DFT results

compound	space group	case	functional	lowest optical phonon at the zone centre (negative if imaginary) [cm⁻¹]
intermetallic TiCo3Ga4	P4/mmm	-	MACE-MPA-0 (machine-learned potential)	85.21
Na2BaSrSb2	P-4m2	on the lattice of Na2BaSrAs2	PET-OMAD-S (machine-learned potential)	48.70